When interstitial Na in rock-salt PbSe in Fm-3m is calculated with HSE, the distance from the Na atom to its nearest neighbour, Se (charge +1) is 2.77 Å.